LiBO2 (R-3m)
functional: r2SCAN
ΔEf: -1.79 eV per atom
experimental value: LiBO2 (P21/c): formation enthalpy = -1032.2 kJ/mol, or -2.6745 eV/atom (298.15 K)

LiLu₅Se₈ (P-1)
functional: r2SCAN+rVV10
ΔEf: -2.01 eV per atom

W3O4Cl8 (P1)
functional: r2SCAN+rVV10
ΔEf: -1.58 eV per atom

SClF₃ (P-43m)
functional: r2SCAN+D4
ΔEf: -1.39 eV per atom

MnNiSi (P4/nmm)
functional: r2SCAN+rVV10
ΔEf: -0.48 eV per atom

ZrTiN2Cl2 (P21/m)
functional: r2SCAN+rVV10
ΔEf: -1.99 eV per atom

brookite titanium(IV) oxide
functional: r2SCANh
ΔEf: -3.36 eV per atom
experimental value: formation enthalpy = -941.8 kJ/mol (brookite, 298 K)

LiV₄O₅ (C2/m)
functional: r2SCAN
ΔEf: -2.38 eV per atom